Computed values

Crystal, Symmetry, Functional, Formation energy per atom [eV/atom], measured
AlFeO₅Sr₂, Ima2, r²SCAN+U, -2.9, -
P₄S₂Se₂, C2/c, r²SCAN+D4, -0.1, -
Ba₂FeMnO₅, Aem2, PBE+U, -2.4, -
AlAs₂LiMn, P4̄m2, r²SCAN, -0.6, -
CsFeGeO₄, P6₃, r²SCAN+U+rVV10, -1.9, -
SrCa2UN4, Fmm2, r²SCAN, -1.4, -
Pt₃Th₇, P6₃mc, r²SCAN, -0.8, -
PS₃Sr, P2₁/c, GGA-PBE, -1.1, -
Mn₃O₈Ti₂, C2/m, r²SCAN, -2.6, -
BiTaO₄ (bismuth tantalate), C2/c, r²SCAN, -2.4, -
BaBr₃Cs, Cmcm, HSEsol, -2.2, -
MgThN2, R-3m, r²SCAN, -1.4, -
O₄Rb₃Ru, I4̄2m, r²SCAN, -1.4, -
Ba₃BeO₃Te, P6₃/mmc, GGA-PBE, -2.4, -
F₆SnZr, Fm3̄m, GGA-PBE, -3.2, -
K₄O₃Rb₂, C2/m, HSE, -0.9, -
BGdNi₄, P6/mmm, r²SCAN, -0.4, -
NbBr₅ (niobium pentabromide), P6₃/mmc, HSE06+D3, -0.8, NbBr5 (phase not stated): formation enthalpy -556.1 kJ/mol (298 K)
As₂K₂NaPr, P4̄m2, r²SCAN, -0.9, -
Eu(OH)₂·H₂O, Pmc2₁, GGA-PBE, -1.5, -
La(CO₃)(OH) (lanthanum hydroxycarbonate), Imm2, r²SCAN+rVV10, -2.3, -
SrCd2TeO6, P21, r²SCAN+rVV10, -1.8, -
Ag₃Bi₂Cs₃, Cmcm, r²SCAN+rVV10, -0.3, -
Co₂Cs₂S₄Zn, P4₂/nnm, r²SCAN, -0.9, -
BrLuS, Cmcm, r²SCANh, -2.3, -
CoFePt₂, P4/mmm, r²SCAN, -0.3, -
SrZnSi2N4, P6322, r²SCAN, -1.2, -
NaMnO₂ (sodium manganese dioxide), Pmmn, r²SCAN+rVV10, -2.1, -
PtTe, R3̄m, r²SCAN+rVV10, -0.4, -
Cu3BrCl2, Cmc21, r²SCAN+rVV10, -0.5, -
P₄S₁₀ (phosphorus pentasulfide), R3̄, r²SCAN+D4, -0.2, "P4S10 (P-1): formation enthalpy -308.9 kJ/mol, or -0.2287 eV/atom (298 K)"
BiLaO₃, P2₁/m, HSE, -2.3, -